Computed values

[HSE06] KNaNb2O4 (R-3m): calculated band gap = 2.27 eV